Simulation summary

When the (10-11) surface of Co2Cu2Al (R-3m) (6.6 Å film) is calculated with r²SCAN, the computed E_gap is 0.00 eV.